Calculations on TaNi3 on CdTe(110) with r2SCAN yield an interfacial energy of 1.42 J m-2.

Calculations on a Cd3Bi gate electrode on SiO2 with r2SCAN (remark: a learned potential made the glass) yield an EWF of 3.927 eV, a work function of the metal surface exposed by separating the interface of 4.080 eV and a W_sep (unrelaxed) of 0.048 J m-2.

With r2SCAN, we obtain for a CaSi/Si(001) Schottky junction, with Ge segregated at the interface an interfacial energy of 0.53 J m-2.

Calculations on GaN with a Si0.6Ti0.4O1.22N0.52 overlayer with dielectric-dependent PBE0 (remark: a learned potential made the glass) yield a calculated band-gap energy of the gate insulator of 4.660 eV.